First-principles data

HISS gives oxygen vacancy with incorporated nitrogen near the interface between amorphous HfO$_2$ and the amorphous Al$_2$O$_3$ beneath it (0.1 Å into the amorphous Al2O3 from interface 1) (remark: one site in one model; the glass itself may hold the carrier; the defect moves or rebonds away from this site; a nearby site is lower; a lower state of another sort isn't counted; includes a wider rearrangement of the stack; an unsure charge correction; its depth differs with its charge; the same calculation in HSE06 missed its lab check) a trap energy E$_T$ − E$_V$ for the +5/+4 transition, with respect to the a-HfO$_2$ valence band of 0.87 eV. HISS gives an O vacancy with Mg in place of Hf beside it near the interface of amorphous HfO2 on amorphous SiO2 (1.2 Å into the amorphous HfO2 from interface 1) (remark: one site in one model; the glass itself may hold the carrier; a nearby site is lower; a lower state of another sort isn't counted; the same calculation in HSE06 missed its lab check) a trap energy E$_T$ − E$_V$ for the +1/0 transition, with respect to the a-HfO$_2$ valence band of 0.49 eV and a trap energy E$_T$ − E$_V$ for the 0/-2 transition, with respect to the a-HfO$_2$ valence band of 5.55 eV.